First-principles data

| Compound | Symmetry | System | Method | Remark | Surface energy [J/m2] | observed |
|---|---|---|---|---|---|---|
| HgYb (1 1 0) surface | Pm-3m, No. 221 | film 15.6 angstroms in thickness | PBEsol | - | 0.9 | - |
| Zr2AuGe2 | P4/mbm | (100) surface, 13.6 Å film | HISS | doubtful: it includes the strain energy of another functional's geometry | 1.7 | - |
| rock-salt strontium polonide (0 0 1) surface | - | film 10.1 angstroms in thickness | LDA | doubtful: it includes the strain energy of another functional's geometry | 0.4 | - |
| ordered Cd0.5Hg0.5S (1 1 0) surface | I-42d, No. 122 | film 6.2 angstroms in thickness | r2SCAN | - | 0.4 | - |
| In4RhSc5 (1 0 1) surface | P4/mmm, No. 123 | film 12.5 angstroms in thickness | PET-OMat-S (machine-learned potential) | - | 1.2 | - |
| fluorite ceria (1 1 1) surface | - | film 9.3 angstroms in thickness | optB88-vdW | doubtful: it includes the strain energy of another functional's geometry | 0.9 | CeO2 (Fm-3m): mean surface energy 1.16 J/m² (surface enthalpy, anhydrous surface, averaged over facets, calorimetry on nanoparticles) |
| LiN3 | R-3m | (11-20) surface, 6.5 Å film | sX-LDA | doubtful: it includes the strain energy of another functional's geometry | 0.2 | - |
| Cu3Pt4 (1 0 0) surface | I4/mmm, No. 139 | film 5.4 angstroms in thickness | r2SCAN+SOC | doubtful: it includes the strain energy of another functional's geometry | 1.8 | - |
| RuAl2 | Fddd | (100) surface, 10.6 Å film | r2SCAN | - | 2.6 | - |
| PTeY2 (11-20) surface | P63/mmc, No. 194 | film 10.1 angstroms in thickness | r2SCAN | - | 1.1 | - |
| Ni7Pd3 (1 1 0) surface | C2/m, No. 12 | film 10.4 angstroms in thickness | r2SCAN | - | 2.2 | - |
| CrRu5 | Cm | (010) surface, 5.3 Å film | HSE06 | doubtful: it includes the strain energy of another functional's geometry | 3.5 | - |
| B-tantalum pentoxide (0 0 1) surface | - | film 5.4 angstroms in thickness | PET-OMAD-S (machine-learned potential) | - | 1.6 | - |
| AgPd2Sc2 (1 0 0) surface | P4/mbm, No. 127 | film 3.7 angstroms in thickness | r2SCAN | - | 1.5 | - |
| CoP2Ru (0 0 1) surface | P21/m, No. 11 | film 5.8 angstroms in thickness | MACE-MPA-0 (machine-learned potential) | - | 1.3 | - |
| CuMgP (11-20) surface | P63mc, No. 186 | film 11.8 angstroms in thickness | HSE06 | doubtful: it includes the strain energy of another functional's geometry | 0.7 | - |
| PtTe5 (1 0 0) surface | P2/m, No. 10 | film 15.3 angstroms in thickness | PBEsol | - | 0.3 | - |
| Mg3SSe2 (1 0 0) surface | Immm, No. 71 | film 9.5 angstroms in thickness | HISS | doubtful: it includes the strain energy of another functional's geometry | 0.9 | - |
| NbO4Ti (1 1 0) surface | I41md, No. 109 | film 4.7 angstroms in thickness | HSE06 | doubtful: it includes the strain energy of another functional's geometry | 0.9 | - |
| Al3B2As5 | R3m | (11-20) surface, 3.7 Å film | rev-vdW-DF2 | doubtful: it includes the strain energy of another functional's geometry | 0.6 | - |
| ordered LaP0.8Sb0.2 (1 0 0) surface | C2/m, No. 12 | film 12.4 angstroms in thickness | OFR2 | doubtful: it includes the strain energy of another functional's geometry | 1.4 | - |
| Ni4Si (1 1 0) surface | I4/m, No. 87 | film 11.5 angstroms in thickness | mBEEF | doubtful: it includes the strain energy of another functional's geometry | 2.5 | - |
| AlNi4ZnZr2 (10-10) surface | P-3m1, No. 164 | film 3.5 angstroms in thickness | PBEsol | - | 2.6 | - |
| C4MoNbTi2 (11-20) surface | R-3m, No. 166 | film 7.7 angstroms in thickness | LDA | doubtful: it includes the strain energy of another functional's geometry | 3.7 | - |
| Cd4FeOSe4 | I-4 | (100) surface, 13.6 Å film | r2SCAN+rVV10 | doubtful: it includes the strain energy of another functional's geometry | 0.8 | - |
| nickel bismuthide (1 0 0) surface | Cmcm, No. 63 | film 5.5 angstroms in thickness | MS-PBEl | doubtful: it includes the strain energy of another functional's geometry | 0.8 | - |
| plutonium oxybromide (1 0 0) surface | P4/nmm, No. 129 | film 10.1 angstroms in thickness | HSE06 | doubtful: it includes the strain energy of another functional's geometry | 0.5 | - |
| O6Pd2Zr (11-20) surface | P-31m, No. 162 | film 7.6 angstroms in thickness | HSE06 | - | 1.8 | - |
| AsScY (1 0 1) surface | P4/nmm, No. 129 | film 14.4 angstroms in thickness | GAM | doubtful: it includes the strain energy of another functional's geometry | 1.6 | - |
| Mn4MoV5 (1 0 1) surface | P4/mmm, No. 123 | film 11.3 angstroms in thickness | r2SCAN | - | 3.5 | - |
| CN2NbTa2 (11-20) surface | P3m1, No. 156 | film 5.9 angstroms in thickness | optB88-vdW | doubtful: it includes the strain energy of another functional's geometry | 3.2 | - |
| AlFeRuTa (1 1 0) surface | F-43m, No. 216 | film 17.0 angstroms in thickness | r2SCAN+rVV10 | doubtful: the cells may be in different spin or electronic states, so their differences needn't come from the stated change | 3.4 | - |